We ran detailed balance with unit sticking on optB88-vdW//rev-vdW-DF2 on AlCpI2 adsorbed on Al/Ni-terminated NiAl(110) (remark: the same calculation in rev-vdW-DF2 missed its lab check on binding energies; some starts fell apart, so it may be short-lived) and found that its log10 k_des (s⁻¹) at 200 °C is -3.4, its log10 k_des (s⁻¹) at 300 °C is 0.2 and its log10 k_des (s⁻¹) at 400 °C is 2.6. We ran detailed balance with unit sticking on optB88-vdW//rev-vdW-DF2 on Rh(cod)Cp adsorbed on Rh(111) (cod: 1,5-cyclooctadiene) (remark: the same calculation in rev-vdW-DF2 missed its lab check on binding energies) and found that its log10 k_des (s⁻¹) at 200 °C is 2.0, its log10 k_des (s⁻¹) at 300 °C is 4.8 and its log10 k_des (s⁻¹) at 400 °C is 6.6. When the surface ring cyclo[CH2CH2CH2CHCH] on Si-terminated PtSi(011) (in the setting with b < a < c) is calculated with detailed balance with unit sticking on rev-vdW-DF2 (remark: this method missed its lab check on binding energies), the log10 k_des (s⁻¹) at 200 °C is -0.7, the log10 k_des (s⁻¹) at 300 °C is 2.6 and the log10 k_des (s⁻¹) at 400 °C is 4.9. When cyclic surface species [CH2CH2CH2CH2CH2] on the Al termination of Al3Ti(110) is calculated with detailed balance with unit sticking on r2SCAN+rVV10//rev-vdW-DF2 (remark: the same calculation in rev-vdW-DF2 missed its lab check on binding energies), the log10 k_des (s⁻¹) at 200 °C is 12.2, the log10 k_des (s⁻¹) at 300 °C is 12.7 and the log10 k_des (s⁻¹) at 400 °C is 13.0. We ran detailed balance with unit sticking on optB88-vdW//rev-vdW-DF2 on Ru(chd)(CO)3 adsorbed on Ru(10-11) (chd: 1,3-cyclohexadiene) (remark: the same calculation in rev-vdW-DF2 missed its lab check on binding energies; some starts fell apart, so it may be short-lived) and found that its log10 k_des (s⁻¹) at 200 °C is -25.4, its log10 k_des (s⁻¹) at 300 °C is -17.5 and its log10 k_des (s⁻¹) at 400 °C is -12.0. When NO* on Mo(110) is calculated with detailed balance with unit sticking on RPBE//rev-vdW-DF2 (remark: the same calculation in rev-vdW-DF2 missed its lab check on binding energies), the log10 k_des (s⁻¹) at 200 °C is -14.3, the log10 k_des (s⁻¹) at 300 °C is -8.9 and the log10 k_des (s⁻¹) at 400 °C is -5.1. We ran detailed balance with unit sticking on r2SCAN+rVV10//rev-vdW-DF2 on Al(CH3)Cl2 adsorbed on W(110) (remark: the same calculation in rev-vdW-DF2 missed its lab check on binding energies; some starts fell apart, so it may be short-lived) and found that its log10 k_des (s⁻¹) at 200 °C is -10.6, its log10 k_des (s⁻¹) at 300 °C is -5.8 and its log10 k_des (s⁻¹) at 400 °C is -2.5. When the CO2 adsorbate on the Al/Co-terminated CoAl(110) facet is calculated with detailed balance with unit sticking on r2SCAN+rVV10//rev-vdW-DF2 (remark: the same calculation in rev-vdW-DF2 missed its lab check on binding energies; the slab's lower magnetic state isn't used), the log10 k_des (s⁻¹) at 200 °C is 5.7, the log10 k_des (s⁻¹) at 300 °C is 7.6 and the log10 k_des (s⁻¹) at 400 °C is 8.9. When the SiCl3F adsorbate on the Co/Si-terminated CoSi(100) facet is calculated with detailed balance with unit sticking on optB88-vdW//rev-vdW-DF2 (remark: the same calculation in rev-vdW-DF2 missed its lab check on binding energies), the log10 k_des (s⁻¹) at 200 °C is 9.9, the log10 k_des (s⁻¹) at 300 °C is 10.9 and the log10 k_des (s⁻¹) at 400 °C is 11.7. We ran detailed balance with unit sticking on RPBE//rev-vdW-DF2 on Cu(hfac)2 adsorbed on Al-terminated θ-CuAl2(001) (hfac: hexafluoroacetylacetonate) (remark: the same calculation in rev-vdW-DF2 missed its lab check on binding energies) and found that its log10 k_des (s⁻¹) at 200 °C is -15.1, its log10 k_des (s⁻¹) at 300 °C is -9.0 and its log10 k_des (s⁻¹) at 400 °C is -4.8. When surface-bound WO2 on silicon-terminated tetragonal WSi2(112) is calculated with detailed balance with unit sticking on rev-vdW-DF2 (remark: this method missed its lab check on binding energies; the surface itself rearranges), the log10 k_des (s⁻¹) at 200 °C is -44.0, the log10 k_des (s⁻¹) at 300 °C is -33.2 and the log10 k_des (s⁻¹) at 400 °C is -25.7. When the SiH3Cl adsorbate on the Co/Si-terminated CoSi2(110) facet is calculated with detailed balance with unit sticking on rev-vdW-DF2 (remark: this method missed its lab check on binding energies; some starts fell apart, so it may be short-lived), the log10 k_des (s⁻¹) at 200 °C is 11.3, the log10 k_des (s⁻¹) at 300 °C is 11.9 and the log10 k_des (s⁻¹) at 400 °C is 12.3. When cyclo-C(CHCH3)CHCHCHCH_ads at the Ni/Si-terminated NiSi(111) surface is calculated with detailed balance with unit sticking on RPBE//rev-vdW-DF2 (remark: the same calculation in rev-vdW-DF2 missed its lab check on binding energies), the log10 k_des (s⁻¹) at 200 °C is 9.4, the log10 k_des (s⁻¹) at 300 °C is 11.1 and the log10 k_des (s⁻¹) at 400 °C is 12.2. We ran detailed balance with unit sticking on optB88-vdW//rev-vdW-DF2 on the CO adsorbate on a Si/Ti-terminated (131) slab of C54-type TiSi2 (bulk axes a < b < c) (remark: the same calculation in rev-vdW-DF2 missed its lab check on binding energies) and found that its log10 k_des (s⁻¹) at 200 °C is -2.1, its log10 k_des (s⁻¹) at 300 °C is 1.1 and its log10 k_des (s⁻¹) at 400 °C is 3.4. When adsorbed SiFI3 on Si-terminated NiSi2(111) is calculated with detailed balance with unit sticking on r2SCAN+rVV10//rev-vdW-DF2 (remark: the same calculation in rev-vdW-DF2 missed its lab check on binding energies), the log10 k_des (s⁻¹) at 200 °C is 10.9, the log10 k_des (s⁻¹) at 300 °C is 11.9 and the log10 k_des (s⁻¹) at 400 °C is 12.6. When SiH3OC(CH3)(CHC(CH3)(O)) adsorbed on Si-terminated MnP-type RhSi(011) (axes b < a < c) is calculated with detailed balance with unit sticking on r2SCAN+rVV10//rev-vdW-DF2 (remark: the same calculation in rev-vdW-DF2 missed its lab check on binding energies; a lower, chelated state may have been missed), the log10 k_des (s⁻¹) at 200 °C is -3.2, the log10 k_des (s⁻¹) at 300 °C is 0.7 and the log10 k_des (s⁻¹) at 400 °C is 3.4. When Al(CH3CH(CH2)CH3)I2(ads) on Al3Sc(111) terminated by a mixed Al/Sc layer is calculated with detailed balance with unit sticking on optB88-vdW//rev-vdW-DF2 (remark: the same calculation in rev-vdW-DF2 missed its lab check on binding energies; some starts fell apart, so it may be short-lived), the log10 k_des (s⁻¹) at 200 °C is -7.8, the log10 k_des (s⁻¹) at 300 °C is -3.3 and the log10 k_des (s⁻¹) at 400 °C is -0.2. When NiCl2 adsorbed at the Ni-terminated (100) face of δ-Ni2Si, with axes b < a < c is calculated with detailed balance with unit sticking on rev-vdW-DF2 (remark: this method missed its lab check on binding energies), the log10 k_des (s⁻¹) at 200 °C is -23.6, the log10 k_des (s⁻¹) at 300 °C is -16.5 and the log10 k_des (s⁻¹) at 400 °C is -11.6. When adsorbed SiCl3N(CH3)2 on Si-terminated TaSi2(10-12) is calculated with detailed balance with unit sticking on rev-vdW-DF2 (remark: this method missed its lab check on binding energies), the log10 k_des (s⁻¹) at 200 °C is 10.7, the log10 k_des (s⁻¹) at 300 °C is 11.8 and the log10 k_des (s⁻¹) at 400 °C is 12.6. We ran detailed balance with unit sticking on rev-vdW-DF2 on SiH3I* on Cu(111) (remark: this method missed its lab check on binding energies) and found that its log10 k_des (s⁻¹) at 200 °C is 9.5, its log10 k_des (s⁻¹) at 300 °C is 10.7 and its log10 k_des (s⁻¹) at 400 °C is 11.5. We ran detailed balance with unit sticking on r2SCAN+rVV10//rev-vdW-DF2 on CH4* on Co(0001) (remark: the same calculation in rev-vdW-DF2 missed its lab check on binding energies) and found that its log10 k_des (s⁻¹) at 200 °C is 11.1, its log10 k_des (s⁻¹) at 300 °C is 11.2 and its log10 k_des (s⁻¹) at 400 °C is 11.2. We ran detailed balance with unit sticking on r2SCAN+rVV10//rev-vdW-DF2 on cyclo[CH2CH2CH2CH2CH2CH2] on Si-terminated tetragonal MoSi2(112) (remark: the same calculation in rev-vdW-DF2 missed its lab check on binding energies) and found that its log10 k_des (s⁻¹) at 200 °C is 10.9, its log10 k_des (s⁻¹) at 300 °C is 11.6 and its log10 k_des (s⁻¹) at 400 °C is 12.1. When CpH adsorbed on Si-terminated ZrSi2(021) (axes c < a < b) is calculated with detailed balance with unit sticking on optB88-vdW//rev-vdW-DF2 (remark: the same calculation in rev-vdW-DF2 missed its lab check on binding energies), the log10 k_des (s⁻¹) at 200 °C is 3.3, the log10 k_des (s⁻¹) at 300 °C is 5.8 and the log10 k_des (s⁻¹) at 400 °C is 7.6. We ran detailed balance with unit sticking on optB88-vdW//rev-vdW-DF2 on CH3OH adsorbed on an aluminum-terminated γ-TiAl(110) slab (remark: the same calculation in rev-vdW-DF2 missed its lab check on binding energies) and found that its log10 k_des (s⁻¹) at 200 °C is 8.7, its log10 k_des (s⁻¹) at 300 °C is 9.9 and its log10 k_des (s⁻¹) at 400 °C is 10.7. We ran detailed balance with unit sticking on r2SCAN+rVV10//rev-vdW-DF2 on HfI3* on Si-terminated HfSi(210) (cell axes b < c < a) (remark: the same calculation in rev-vdW-DF2 missed its lab check on binding energies) and found that its log10 k_des (s⁻¹) at 200 °C is -29.5, its log10 k_des (s⁻¹) at 300 °C is -21.3 and its log10 k_des (s⁻¹) at 400 °C is -15.5. We ran detailed balance with unit sticking on r2SCAN+rVV10//rev-vdW-DF2 on adsorbed CH3CH2CH3 on Al-terminated Al3Ta(110) (remark: the same calculation in rev-vdW-DF2 missed its lab check on binding energies) and found that its log10 k_des (s⁻¹) at 200 °C is 12.3, its log10 k_des (s⁻¹) at 300 °C is 12.7 and its log10 k_des (s⁻¹) at 400 °C is 12.9. We ran detailed balance with unit sticking on optB88-vdW//rev-vdW-DF2 on cyclo[CH2CH2CH2CHCH] adsorbed on Si-terminated TiSi(210) (axes b < c < a) (remark: the same calculation in rev-vdW-DF2 missed its lab check on binding energies) and found that its log10 k_des (s⁻¹) at 200 °C is 7.9, its log10 k_des (s⁻¹) at 300 °C is 9.4 and its log10 k_des (s⁻¹) at 400 °C is 10.4. When the HCN adsorbate on the Al/Rh-terminated RhAl(110) facet is calculated with detailed balance with unit sticking on rev-vdW-DF2 (remark: this method missed its lab check on binding energies), the log10 k_des (s⁻¹) at 200 °C is 3.0, the log10 k_des (s⁻¹) at 300 °C is 5.4 and the log10 k_des (s⁻¹) at 400 °C is 7.0. We ran detailed balance with unit sticking on r2SCAN+rVV10//rev-vdW-DF2 on adsorbed CH3CH2CH3 on Si-terminated Mo5Si3(110) (remark: the same calculation in rev-vdW-DF2 missed its lab check on binding energies) and found that its log10 k_des (s⁻¹) at 200 °C is 11.7, its log10 k_des (s⁻¹) at 300 °C is 12.2 and its log10 k_des (s⁻¹) at 400 °C is 12.5.